Computed values

Formula & Symmetry & Case & Functional & Result & measured \\
\hline
LiTaIrAl & No. 216 & +3% biaxial strain parallel to (001) & r2SCANh & calculated direct band gap 1.860 eV & - \\
calcium chloride (CaCl2) & No. 164 & - & rev-vdW-DF2 & calculated direct band gap 5.378 eV & CaCl2 (Pnnm): band gap = 10.5 eV (single crystal, XPS and quantum yield) \\
InGaAl2N4 & No. 111 & +1.6% biaxial strain parallel to (110) & HSE06 hybrid DFT & calculated direct band gap 2.873 eV & - \\
Zn6S5Te & No. 8 & - & HSE06 hybrid DFT & calculated direct band gap 1.868 eV & - \\
rock-salt magnesia & - & +0.5% strain applied along the [111] axis & HSE06 hybrid DFT & calculated direct band gap 6.511 eV; energy relative to the unstrained structure 0.414 meV/atom; uniaxial stress σ (positive in tension) 1.812 GPa & unstrained MgO (NaCl type, Fm-3m): band gap = 8.0 eV \\
Cs2AlBr5 & No. 123 & - & SCAN & calculated direct band gap 3.166 eV & - \\
GaAl2PAs2 & No. 156 & at 4 gigapascals & HSE06 hybrid DFT & calculated direct band gap 2.620 eV & - \\
BiSnSbTe4 & R3m & - & rVV10 & calculated direct band gap 0.227 eV & - \\
Cd2ZnSTe2 & No. 44 & - & HISS & calculated direct band gap 1.778 eV & - \\
AlBAs2 & No. 115 & -1.6% strain applied along the [001] axis & DFT (PBEsol) & calculated direct band gap 0.524 eV & - \\
lanthanum yttrium oxide (LaYO3) & No. 164 & at 7.5 gigapascals & revM06 & calculated direct band gap 7.262 eV & - \\
3C-silicon carbide & - & +1.5% biaxial strain in (110), no Poisson relaxation & GFN1-xTB (tight binding) & calculated direct band gap 3.714 eV & unstrained SiC (cubic, F-43m): smallest direct gap = 6.0 eV (300 K) \\